Computed values

Ga vacancy with added H near the interface of amorphous SiO2 on amorphous InGaZnO4 (model 2), 2.4 Å into the amorphous InGaZnO4 from interface 1 by DFT (r2SCAN) (remark: one site in one model; the defect moves or rebonds away from this site; includes a wider rearrangement of the stack; its depth differs with its charge; not checked against measurements) => energy released on binding a free H atom, with the defect in charge state -1 both before and after 4.06 eV